Calculated properties

At the r²SCAN+rVV10 level, Ba$_{3}$CoO$_{5}$ (space group P4/ncc) shows a magnetic moment of 0.00 μB/atom. At the r²SCAN+rVV10 level, (CO$_{2}$)(SO$_{2}$F$_{2}$) (space group P$\bar{4}$2$_{1}$m) shows a magnetic moment of 0.00 μB/atom. According to r2SCAN meta-GGA, Ti3ZnGa6Al2 (space group P4/mmm) has a magnetic moment of 0.00 μB/atom. According to r2SCAN meta-GGA, Zr$_{4}$C$_{3}$H$_{2}$ (space group R$\bar{3}$m) has a magnetic moment of 0.00 μB/atom. At the r2SCAN meta-GGA level, Zr3SnO8 (space group P-4m2) shows a magnetic moment of 0.00 μB/atom. According to r2SCAN meta-GGA, Ni$_{3}$SbAs (space group Pnma) has a magnetic moment of 0.00 μB/atom. According to r2SCAN meta-GGA, Li$_{2}$PdGa (space group F$\bar{4}$3m) has a magnetic moment of 0.00 μB/atom. At the r2SCAN meta-GGA level, ZnIn$_{2}$SnN$_{4}$ (space group Pmn2$_{1}$) shows a magnetic moment of 0.00 μB/atom.